P21/c La2SiO5(10-1) on P4/nmm LaCuOSe(102); r²SCAN+rVV10; work of separation 1.03 J/m²; shortest distance across 2.38 Å; interface dipole -0.22 eV
P-3m1 La2O3(0001) on P21/m Zn3Mo2O9(001); r²SCAN+rVV10; work of separation 1.58 J/m²; shortest distance across 1.88 Å; interface dipole -1.12 eV